Simulation summary

[r2SCAN+D3(BJ)-ATM] Ta4WC2N3 in Cm, neutral N antisite on the C site (site 2 of 2), simulation box of 30 atoms: electronic density of states near the Fermi level (within about 0.4 eV) = 0.273 states/eV per atom
[DFT (PBEsol)] TaAg3Pt in Cm: electronic density of states near the Fermi level (within about 0.4 eV) = 0.417 states/eV per atom, arithmetic mean of the Voigt and Reuss shear moduli = 61.69 GPa, VRH-averaged elastic modulus E = 165.3 GPa, highest Γ-point phonon frequency of the simulation cell = 198.1 cm⁻¹, Poisson's ratio ν_H in the Hill approximation = 0.339, longitudinal sound velocity v_l (polycrystalline) = 4.217 km s⁻¹